First-principles data

crystal  symmetry  case  theory  remark  substitutional energy [eV]
cubic double perovskite Ba2YMoO6  -  W substitutional on Mo, 1 in 4  DFT-PBEsol  -  -0.7
CaZnO2  Pnma  Bi substitutional on Ca, 1 in 8  r2SCAN+rVV10  -  6.7
inverse Heusler Mn2CoGe  F-43m  In substituting for Ge, 1 in 8  DFT-r2SCAN  doubtful: the run may have ended in a false, metastable or unconverged electronic or spin state  0.2
Zn3Ga2Ge3N8  P-4  As substitutional on N (next to 1 Ga, 2 Ge and 1 Zn), 1 in 16  DFT-HSE06  doubtful: it includes the strain energy of another functional's geometry  2.8
Sr2Pt3Ga4Sn  P-4m2  K substitutional on Sr, 1 in 8  DFT-r2SCAN  doubtful  1.8
H2CdO2  Cm  Ag substitutional on Cd, 1 in 6  DFT-PBEsol  -  2.7
KSb  P21/c  Rb substitutional on K (next to 2 K and 7 Sb), 1 in 16  DFT-PBEsol  -  0.0
MgCN2  R-3m  As substitutional on N, 1 in 32  DFT-HSE06  doubtful: it includes the strain energy of another functional's geometry  4.4
anatase TiO2  -  Au substitutional on Ti, 1 in 10  MACE-MPA-0 (machine-learned potential)  -  10.6
TiSn3S6Se2  R-3m  Sb substitutional on Se, 1 in 4  MACE-MPA-0+D3(BJ) (machine-learned potential)  -  1.1
scheelite-type ScVO4  I41/a  Nb substituting for Sc, 1 in 8  DFT-HSE06  -  2.0
Ga5AlP6  Pmm2  N substituting for P (site 1 of 4), 1 in 12  DFT-r2SCAN  -  0.3
Sc3Rh2In3  P-62m  Sn substituting for In, 1 in 9  PET-MAD-S 1.6 (machine-learned potential)  -  -0.2
Sn5Ge2Si5  P3m1  Al substitutional on Si (site 5 of 5), 1 in 15  PET-MAD-S 1.6 (machine-learned potential)  -  -0.3
ZrSi2  C2/c  W substituting for Zr, 1 in 10  PET-OMAD-S (machine-learned potential)  -  2.2
SrSnO3  R-3c  Si substituting for Sn, 1 in 8  WC  doubtful: it includes the strain energy of another functional's geometry  -2.8